- Zr2N2O (space group I4/mmm): PBE lowest Γ-point phonon frequency excluding acoustic modes (imaginary reported as negative) 168.6 cm-1
- bromine(III) fluoride (BrF3) (space group Cmc21): rev-vdW-DF2 electron effective mass 1.46 m₀
- ordered Mg0.5Cd0.5SnO3 (space group R3): PBEsol computed band-gap energy 1.52 eV
- TaW2Mo2C5 (space group P3m1), shear strain of +1.5% between the [0001] and [1-100] directions: r2SCAN average nearest-neighbor distance ⟨dNN⟩ 2.182 Å, shortest Ta nearest-neighbour distance 2.238 Å, maximum first-shell bond length around tantalum 2.288 Å
- Ga3Al2InN3P3 (space group P31m), -1.5% biaxial strain in the (11-20) plane: PBEsol strain energy 5.246 meV per atom, half-trace of the in-plane stress tensor (compression negative) -3.602 GPa
- B2 TiRu (space group Pm-3m), +1.6% biaxial strain in the (110) plane: SevenNet-l3i5 (machine-learned potential) lowest Γ-point phonon frequency excluding acoustic modes (imaginary reported as negative) 121.9 cm-1
- gamma-dicobalt silicate, uniaxial ε_[001] = +2%, ε⊥ = 0: PBE average nearest-neighbor distance ⟨dNN⟩ 1.794 Å, shortest Co nearest-neighbour distance 2.103 Å, maximum first-shell bond length around cobalt 2.145 Å
- CaIn (space group Pm-3m): PBEsol ⟨vF⟩ 8.669 10⁵ m/s, shear modulus (VRH average) 22.98 GPa, modulus of elasticity (Hill average) 57.45 GPa, C11 51.35 GPa, C12 31.74 GPa, C44 40.17 GPa
- WGePbO6 (space group P2), fixed ZrGePbO6 cell: PBE computed smallest direct gap 3.375 eV
- ordered HgS0.6Se0.4 (space group R3m): PET-MAD-S 1.6 (machine-learned potential) shear modulus (VRH average) 12.67 GPa, modulus of elasticity (Hill average) 35.07 GPa, C11 72.19 GPa, C12 40.71 GPa, C13 37.15 GPa, C33 77.47 GPa
- As2FeAlO6 (space group R3m): PBEsol electron effective mass 2.95 m₀
- Ca2ScNbO6 (space group Pmm2): MACE-MPA-0+D3(BJ) (machine-learned potential) formation enthalpy -3.19 eV/atom
- TaSi3C4 (space group P3m1): PET-OMAD-S (machine-learned potential) K0 210 GPa
- ordered CdS0.5Se0.5, ultrathin sheet: GLLB-SC computed smallest direct gap 2.308 eV
- Zr2TiPtSi4 (space group Pm), +2% (100) biaxial strain: r2SCAN atomic volume 16.5 A^3/atom
- NaCl-type barium monotelluride: LDA K0 35 GPa [measured: bulk modulus = 29.4 GPa (high-pressure x-ray diffraction)]
- Cd2Hg2Cl3I5 (space group Pmm2), +1% biaxial strain in the (001) plane: PBE+D3(BJ) atomic volume 35.3 A^3/atom
- W5Ge3 (space group I4/mcm): LDA density of electronic states g(E) within roughly 0.4 eV on either side of the Fermi level 0.603 states/eV per atom
- MgAl2N2 (space group R-3m): MACE-MPA-0 (machine-learned potential) K0 157 GPa
- ordered Ge0.75Si0.25 (space group R3m), -1.2% (11-20) biaxial strain: PBEsol lowest Γ-point phonon frequency excluding acoustic modes (imaginary reported as negative) 60.85 cm-1
- MnCoNi6 (space group P4/mmm): MEAM (force field) shear modulus (VRH average) 81.88 GPa, modulus of elasticity (Hill average) 214.2 GPa, C11 255.8 GPa, C12 150.1 GPa, C13 151.2 GPa, C33 255.2 GPa
- Ti3CoPd2Ge3 (space group Amm2), shear strain of +0.75% between the [010] and [001] directions: PBE computed band-gap energy 0.00 eV
- AgCu2Sn (space group F-43m): SevenNet-0 (machine-learned potential) atomic volume 16.3 A^3/atom
- PbBi2Te4 (space group I-4m2), external pressure of 1.5 GPa: optB88-vdW atomic volume 36.2 A^3/atom